Computed values

Formula  Space group  Theory  Remark  Result
Re₂WIrCu₂S₈(1 0 0) surface  No. 121  r2SCAN  -  work function 4.44 eV
CrScF₅  No. 11  r2SCAN+U  the magnetic order is undecided  magnetization M 0.57 μB per atom
Pd5Ag2Si3  Cmc21  r2SCAN  -  magnetization M 0.00 μB per atom
Ba4CuInBi4  Pm  r2SCAN  -  mass density 6.72 g/cm^3; energy relative to competing phases 42 meV atom⁻¹; atomisation energy per atom 3.23 eV atom⁻¹; DOS at the Fermi level 0.03 per eV per atom
MnVC(1 1 2) surface  No. 18  r2SCAN  -  surface energy 2.47 J/m^2
Al₂Zn₂PN₅  No. 4  r2SCAN+rVV10  -  ΔE_f -1.05 eV atom⁻¹
InLiF₄  No. 88  r2SCAN  -  theoretical band gap 5.38 eV
NiMnLiGe(3 3 1) surface  No. 216  r2SCAN  -  surface energy 1.29 J/m^2
SrLa3SbSe4  P21/m  r2SCAN  -  mass density 5.67 g/cm^3; energy relative to competing phases 42 meV atom⁻¹; atomisation energy per atom 5.05 eV atom⁻¹; DOS at the Fermi level 0.02 per eV per atom
AlPd₂Na  No. 123  r2SCAN  -  mass density 6.67 g/cm^3; energy relative to competing phases 22 meV atom⁻¹; atomisation energy per atom 3.82 eV atom⁻¹; DOS at the Fermi level 0.30 per eV per atom
Mg2WSe4  P2  r2SCAN+rVV10  -  mass density 5.35 g/cm^3; energy relative to competing phases 88 meV atom⁻¹; atomisation energy per atom 4.28 eV atom⁻¹
In₂ScKF₆  No. 225  HSE06  -  theoretical band gap 4.77 eV